At the r²SCAN+rVV10 level, a free-standing (101) film of 6 cation layers cut from rutile (P42/mnm) GeO2 (2×1 cell, with 2 × (O replaced by 2 F) on each face per 46 Å² cell) (remark: not checked against measurements) shows an in-plane surface stress τ in the direction of the 8.81 Å cell vector (positive in tension) of 0.22 N/m, a transverse surface stress (90° to the 8.81 Å cell axis, tensile > 0) of 1.66 N/m and an absolute value of the shear surface stress τxy with x parallel to the 8.81 Å lattice vector of 0.00 N/m.